First-principles data

Calculations on a (010)-oriented surface of In₂AlP₃ [Imm2] (against: InP) with band alignment in DD-RSH-CAM (as a correction to r2SCAN) yield a DD-RSH-CAM conduction band offset relative to InP of 0.67 eV, a DD-RSH-CAM valence band offset (hole barrier from InP) of 0.16 eV and a minimum carrier injection barrier from InP (DD-RSH-CAM) of 0.16 eV.